Fm-3m Cu(111) on Cmce BaB2Se6(001), fit 2 / r2SCAN+rVV10 with HSE06 band edges (remark: this method failed a lab check: a barrier's change between two metals on one substrate) / Schottky barrier height for electrons 1.03 eV / Schottky barrier height for holes 1.56 eV
Tm on InP(110) / r2SCAN with HSE06 band edges (remark: this method failed a lab check: a barrier's change between two contacts on one III–V crystal; this method failed a lab check: a barrier's change between two nitrides or other such compounds on Si or Ge; 4f levels left out) / Schottky barrier height for electrons -0.167 eV / Schottky barrier height for holes 1.50 eV
TiN(001)–AlF<sub>3</sub>(11−20) interface / r2SCAN+rVV10 with HSE06 band edges / Schottky barrier height for electrons 1.72 eV
Ru(0001)–PbF<sub>2</sub>(111) interface / r2SCAN+rVV10 with HSE06 band edges / Schottky barrier height for electrons 2.43 eV
Nb(100)/BaTe(100) stack / r2SCAN+rVV10 with HSE06 band edges (remark: this method failed a lab check: a barrier's change between two metals on one substrate) / Schottky barrier height for electrons 0.139 eV / Schottky barrier height for holes 1.90 eV
Rh(001)–WO<sub>3</sub>(010) interface / r2SCAN+rVV10 with HSE06 band edges / Schottky barrier height for electrons 0.0546 eV
monolayer α-In2Se3 (tetrahedral In down) on PtTe / r2SCAN+rVV10 with HSE06 band edges (remark: this method failed a lab check: a barrier's change between two contacts, against spectra) / Schottky barrier height for electrons 0.742 eV / Schottky barrier height for holes 0.795 eV
Ni(111)/rhombohedral Al<sub>2</sub>O<sub>3</sub>(0001) stack / r2SCAN+rVV10 with HSE06 band edges (remark: this method failed a lab check: a barrier's change between two metals on one substrate) / Schottky barrier height for electrons 5.42 eV / Schottky barrier height for holes 2.77 eV [measured: Ni on Al2O3: Schottky barrier for electrons 3.5 eV (approximate, MOCVD film on GaN, reverse bias -1 V, thermal I-V activation energy)]
bcc W(110)/SrCO<sub>3</sub>(001) stack / r2SCAN+rVV10 with HSE06 band edges (remark: this method failed a lab check: a barrier's change between two metals on one substrate) / Schottky barrier height for electrons 2.50 eV / Schottky barrier height for holes 3.90 eV
PtSb(10-10)/AgCoO<sub>2</sub>(10-10) stack / r2SCAN+rVV10 with HSE06 band edges (remark: this method failed a lab check: a barrier's change between two metals on one substrate) / Schottky barrier height for electrons 0.797 eV / Schottky barrier height for holes 2.00 eV
Zn(0001)–baddeleyite-structured ZrO<sub>2</sub>(001) interface / r2SCAN+rVV10 with HSE06 band edges / Schottky barrier height for electrons 0.762 eV
ThRh<sub>3</sub>(110)/SrCuAs(10-12) stack / r2SCAN+rVV10 with HSE06 band edges (remark: this method failed a lab check: a barrier's change between two metals on one substrate) / Schottky barrier height for electrons 0.543 eV / Schottky barrier height for holes -0.0189 eV
Pm-3m CoGa(110) on P21/c La2Si2O7(011) / r2SCAN+rVV10 with HSE06 band edges (remark: this method failed a lab check: a barrier's change between two metals on one substrate) / Schottky barrier height for electrons 4.55 eV / Schottky barrier height for holes 2.40 eV
P63/mmc Ti2AlC(0001) on F-43m BeS(100) / r2SCAN+rVV10 with HSE06 band edges (remark: this method failed a lab check: a barrier's change between two metals on one substrate) / Schottky barrier height for electrons 1.41 eV / Schottky barrier height for holes 2.67 eV
Fm-3m Ag(111) on P63/mmc LaSeF(0001), fit 2 / r2SCAN+rVV10 with HSE06 band edges (remark: this method failed a lab check: a barrier's change between two metals on one substrate) / Schottky barrier height for electrons -0.0364 eV / Schottky barrier height for holes 2.48 eV
I4/mmm In(001) on F-43m AlP(110) / r2SCAN+rVV10 with HSE06 band edges (remark: this method failed a lab check: a barrier's change between two metals on one substrate) / Schottky barrier height for electrons 0.819 eV / Schottky barrier height for holes 1.45 eV